Crystal  Symmetry  Method  Formation energy [eV atom⁻¹]  observed
Rb2AgIrBr6 (rubidium silver iridium bromide)  Fm-3m  HSEsol  -1.02  -
NbReSi (niobium rhenium silicide)  P-62m  PBE  -0.51  -
AgSbTe2  R-3m  r²SCAN+rVV10  -0.10  AgSbTe2 (Fm-3m): formation enthalpy -44.5 kJ/mol, or -0.115 eV/atom (298 K, EMF)
EuNBr  C2/m  r2SCAN  -1.54  -
spinel Y2CdSe4  Fd-3m  r²SCAN+rVV10  -1.77  -
Mg4PdPt  I4/mcm  PBE  -0.58  -
Fe2WGe  Fm-3m  PBE  0.06  -
Ca6Fe17O32 (calcium iron oxide)  Cm  r²SCAN+U  -1.98  -
As2Se3  C2  rev-vdW-DF2  -0.09  As2Se3 (rhomb): formation enthalpy -102.5 kJ/mol (298 K)
URuSb  P-62m  r²SCAN+rVV10  -0.48  -
CsCuSnAs2 (cesium copper tin arsenide)  I-4m2  r²SCAN+rVV10  -0.29  -
KRuO4 (potassium ruthenium oxide)  I41/a  r2SCAN  -1.23  -